Simulation summary

Q: What does HSE06 hybrid DFT give for fluorine substituting for carbon complexed with nitrogen in an interstitial position in 4H-silicon carbide (remark: F_C–N_i(+2) can rearrange into a lower defect; F_C–N_i can rearrange into a lower defect; N_i can rearrange into a lower defect)?
A: The E_bind for Fermi level at the valence band maximum (positive = bound) is 0.86 eV.

Q: What does r2SCAN with HSE06 band edges give for a missing sodium atom in Suzuki-type Na6CdCl8 (remark: further charges may be stable)?
A: The full width at half maximum of the emission band at room temperature for electron capture at charge 0 is 0.79 eV.